Computed values

| formula | system | functional | remark | result |
|---|---|---|---|---|
| reaction SiH₂Cl₂* → SiH₂Cl* + Cl* on Ni-terminated δ-Ni₂Si(100) (axes b < a < c) precovered with 5.7 CO per nm² | cell cross-section 1.05 nm^2 | RPBE//rev-vdW-DF2 | the layer rearranges into a higher form than its reference, and a lower one may exist; the barrier may be too high, as the path starts above the reactants' lowest state; the saddle has no imaginary mode on a rigid slab; the barrier may be too low, as DFT didn't follow the whole path | activation barrier for the back reaction starting from separately adsorbed products 1.07 eV |
| SiH₂Cl₂* → SiHCl₂* + H* on Mo₃Si(110), Si-terminated, 3.7 PF₃ nm⁻² precoverage | cell cross-section 1.35 nm^2 | optB88-vdW//rev-vdW-DF2 | the same calculation in rev-vdW-DF2 missed its lab check on clean surfaces' barriers; the layer rearranges into a higher form than its reference, and a lower one may exist | activation barrier for the back reaction starting from separately adsorbed products 0.36 eV; E_a,app (from the gas-phase reactant) -0.55 eV; change in transition-state energy from the clean surface, with both energies relative to the gas 0.74 eV |
| reaction cyclo[CH(O)CHCHCHCH]* → (Cp)* + O* on Rh(111) precovered with 9.9 O per nm² | cell cross-section 1.01 nm^2 | rev-vdW-DF2 | this method missed its lab check on clean surfaces' barriers; the layer rearranges into a higher form than its reference, and a lower one may exist; the search may have missed a lower arrangement of the layer | activation barrier for the back reaction starting from separately adsorbed products 1.67 eV |
| H₂O(ads) → OH(ads) + H(ads) on Mo(321) at a (CH₃)₃CN precoverage of 3.0 nm⁻² | cell cross-section 1.67 nm^2 | optB88-vdW//rev-vdW-DF2 | the same calculation in rev-vdW-DF2 missed its lab check on clean surfaces' barriers; the layer has a lower arrangement that the search missed; counts from the reactant's rearranged layer; the top may be too high, as its layer is in a higher form than the reactant's; the search may have missed a lower arrangement of the layer | activation barrier for the back reaction starting from separately adsorbed products 2.18 eV |